Computed values

rhombohedral SrVF6 (space group R-3m), +2% biaxial strain in the (11-20) plane by r²SCAN → lowest Γ-point phonon frequency excluding acoustic modes (imaginary reported as negative) -32.40 cm⁻¹
monoclinic Na2YBiTe4 (space group P2/m), +2% biaxial strain in the (100) plane by r²SCAN → lowest Γ-point phonon frequency excluding acoustic modes (imaginary reported as negative) 39.17 cm⁻¹, one-third of the trace of the high-frequency dielectric tensor 8.517, static refractive index n(0) averaged over directions 2.918
cubic Ti4BN3 (space group Pm-3m) by PBEsol → lowest Γ-point phonon frequency excluding acoustic modes (imaginary reported as negative) 274.1 cm⁻¹, electron-phonon coupling constant λ 0.557, electron mean free path at 300 K 6.258 nm
cubic CoFe7 (space group Fm-3m) by PET-OMat-S (machine-learned potential) → lowest Γ-point phonon frequency excluding acoustic modes (imaginary reported as negative) 121.5 cm⁻¹
rhombohedral YNb3Al8 (space group R3m) by MACE-MPA-0 (machine-learned potential) → lowest Γ-point phonon frequency excluding acoustic modes (imaginary reported as negative) 79.96 cm⁻¹
CuCNO (space group P63mc) by r2SCAN+D3(BJ) → lowest Γ-point phonon frequency excluding acoustic modes (imaginary reported as negative) -86.88 cm⁻¹, one-third of the trace of the high-frequency dielectric tensor 3.913, static refractive index n(0) averaged over directions 1.978
monoclinic Ga2Al2P3Sb (space group C2), at 1.5 GPa by GFN1-xTB (tight binding) → lowest Γ-point phonon frequency excluding acoustic modes (imaginary reported as negative) 67.87 cm⁻¹
Cs2RbKF4 (space group P2/m), on the lattice of Cs2RbTlF4 by HSE06 → lowest Γ-point phonon frequency excluding acoustic modes (imaginary reported as negative) 42.92 cm⁻¹
IrNi4Zn5 (space group P4/mmm) by PBEsol → lowest Γ-point phonon frequency excluding acoustic modes (imaginary reported as negative) 71.72 cm⁻¹
tetragonal Cu4Si (space group I4/m), +2.25% uniaxial strain along [001] by HSE06 → lowest Γ-point phonon frequency excluding acoustic modes (imaginary reported as negative) 118.3 cm⁻¹
Sn3Ge5 (space group R3m) by r²SCAN (remark: metallic, and in good metals electrons carry most of the heat; the lattice part leaves out scattering by electrons, so may be too high) → lowest Γ-point phonon frequency excluding acoustic modes (imaginary reported as negative) 34.25 cm⁻¹, directionally averaged lattice thermal conductivity κ_L at 300 K 12.42 W/m-K, phonon thermal conductivity perpendicular to the c-axis at 300 K 14.46 W/m-K, c-axis lattice thermal conductivity at 300 K 8.336 W/m-K, orientation-averaged phonon thermal conductivity at 300 K for isotopically pure material 13.35 W/m-K
rock-salt NbC, +0.75% uniaxial strain along [111] by MEAM (force field) → lowest Γ-point phonon frequency excluding acoustic modes (imaginary reported as negative) 522.7 cm⁻¹
CoGe (space group Pnma), -3% biaxial strain in the (010) plane, other dimensions held by PET-OMAD-S (machine-learned potential) → lowest Γ-point phonon frequency excluding acoustic modes (imaginary reported as negative) 114.4 cm⁻¹
monoclinic Na2MoO2Se2 (space group C2/c) by r²SCAN → lowest Γ-point phonon frequency excluding acoustic modes (imaginary reported as negative) 33.25 cm⁻¹, one-third of the trace of the high-frequency dielectric tensor 4.024, static refractive index n(0) averaged over directions 2.006
orthorhombic SrInCuS3 (space group Cmcm) by PET-OMAD-S (machine-learned potential) → lowest Γ-point phonon frequency excluding acoustic modes (imaginary reported as negative) 44.62 cm⁻¹
trigonal In4NPAs2 (space group P3m1) by SevenNet-0 (machine-learned potential) → lowest Γ-point phonon frequency excluding acoustic modes (imaginary reported as negative) 20.70 cm⁻¹
rhombohedral TaSi3CGe3 (space group R3m) by r²SCAN → lowest Γ-point phonon frequency excluding acoustic modes (imaginary reported as negative) 50.26 cm⁻¹
rhombohedral Sc2S3 (space group R-3), at 2 GPa by r²SCAN → lowest Γ-point phonon frequency excluding acoustic modes (imaginary reported as negative) 131.6 cm⁻¹, one-third of the trace of the high-frequency dielectric tensor 7.106, static refractive index n(0) averaged over directions 2.666, birefringence n_∥ − n_⊥ relative to the optic axis -0.120
orthorhombic Ca4OS3 (space group Pmn21), +1.2% shear strain between [100] and [010] by PET-MAD-S 1.6 (machine-learned potential) → lowest Γ-point phonon frequency excluding acoustic modes (imaginary reported as negative) 50.65 cm⁻¹
tetragonal NiCo2Pt (space group P4/mmm) by PBEsol → lowest Γ-point phonon frequency excluding acoustic modes (imaginary reported as negative) 139.8 cm⁻¹
trigonal ZnCd2Se3 (space group P3m1) by PET-OMAD-S (machine-learned potential) → lowest Γ-point phonon frequency excluding acoustic modes (imaginary reported as negative) 23.24 cm⁻¹
Rb3Cd2Cl7 (space group I4/mmm) by PBEsol → lowest Γ-point phonon frequency excluding acoustic modes (imaginary reported as negative) 26.51 cm⁻¹, one-third of the trace of the high-frequency dielectric tensor 3.077, static refractive index n(0) averaged over directions 1.754, birefringence n_∥ − n_⊥ relative to the optic axis -0.027
rhombohedral Ti2GaO (space group R3m) by PBEsol → lowest Γ-point phonon frequency excluding acoustic modes (imaginary reported as negative) 122.2 cm⁻¹
WZ InP, +1.5% uniaxial strain along [1-100] by PBEsol → lowest Γ-point phonon frequency excluding acoustic modes (imaginary reported as negative) 51.98 cm⁻¹, directionally averaged lattice thermal conductivity κ_L at 300 K 57.64 W/m-K, phonon thermal conductivity perpendicular to the c-axis at 300 K 58.40 W/m-K, c-axis lattice thermal conductivity at 300 K 56.12 W/m-K, orientation-averaged phonon thermal conductivity at 300 K for isotopically pure material 58.08 W/m-K [experimental value: InP (F-43m): thermal conductivity = 0.68 W/(cm K) (300 K, n-type); unstrained InP (cubic, F-43m): thermal conductivity = 68 W/(m K) (300 K); unstrained InP (zincblende, F-43m): thermal conductivity = 68 W/(m K) (298 K)]